Calculated properties

Calculations on orthorhombic BaO₄U(010) in Pbcm, orthorhombic (top layer 2 O, then O and, on the other side, top layer Ba, then 2 O) with r²SCAN yield a mean surface energy of 0.86 J/m², a filled surface states above valence top of 0.16 eV and a mean tensile surface stress averaged over directions of -0.2 N/m.
With r²SCAN, we obtain for tetragonal B₂FeMo₂(100) in P4/mbm, tetragonal (top layer B, then Mo) a work function of 4.5 eV.
Calculations on a C_O center in orthorhombic B₄O₇Pb in Pmn2₁, orthorhombic (4b (0.22, 0.87, 0.32)) with HSE (remark: further charges may be stable) yield a transition level above valence band (-1/-2) of 3.47 eV and a transition level below conduction band (-1/-2) of 2.15 eV.
With r2SCAN with HSE06 band edges, we obtain for interstitial Mg in HfO2 in Pca21 (remark: further charges may be stable) a transition level above valence band (+2/+1) of 4.84 eV and a transition level below conduction band (+2/+1) of 1.24 eV.
Calculations on an Al_Mg center in trigonal BaMg₂Sb₂ in P-3m1, trigonal (Δμ at the growth limit of lowest defect ΔH_f) with r2SCAN+rVV10 with HSE06 band edges yield a formation energy with Fermi level at valence band top (charge +1) of -0.51 eV and a formation energy with Fermi level at valence band top (charge 0) of 0.83 eV.
With r²SCAN, we obtain for monoclinic NiRh₂Se₄(001) in C2/m, monoclinic (top layer half a plane of Se, then half a plane of Ni, half a plane of Se and Rh) a tensile surface stress averaged over directions of 1.3 N/m.
Calculations on a Li_Sr center in B1 SeSr with r2SCAN+rVV10 with HSE06 band edges (remark: further charges may be stable) yield a zero phonon line (electron capture at charge 0) of 2.57 eV, a relaxation energy (electron capture at charge 0) of 0.43 eV, a mean phonon energy (electron capture at charge 0) of 21 meV, a lower bound on the Huang Rhys factor (electron capture at charge 0) of 20.1, a classical barrier to nonradiative capture (electron capture at charge 0) of 2.68 eV and an emission peak if radiative (electron capture at charge 0) of 2.14 eV.
Calculations on Eu on Ca's site in rock-salt CaSe in Fm-3m with r2SCAN+rVV10 with HSE06 band edges yield an emission width at 300 K (electron capture at charge +1) of 0.29 eV.